romarchite (tin monoxide), point defect C(i) / r2SCAN+rVV10 / d_min(C–Sn), q = -2: 2.04 Å